DFT results

The (10-1) surface of K3La(PO4)2 (space group P21/m) was studied in r2SCAN+rVV10, where its semilocal IP equals 5.83 eV and its EA (semi-local DFT) equals 0.46 eV.
The (100) surface of BiPtSe (space group P213) was studied in the study of adsorption in BEEF-vdW (on RPBE's structures), where its Bayesian error estimate σ for the adsorption energy of oxygen (BEEF-vdW) equals 0.34 eV, its BEEF-vdW ensemble standard deviation of the OOH adsorption energy equals 0.33 eV and its BEEF-vdW ensemble uncertainty in the adsorption energy difference between O and OOH equals 0.30 eV.
Within r2SCAN+rVV10, the (001) surface plane of Eu (space group No. 67) is found to have an E_surf of 0.66 J/m2.
CsAsTe2 (space group P21/c) was studied in r2SCAN+rVV10, where its shear modulus equals 8 GPa and its modulus of elasticity equals 21 GPa.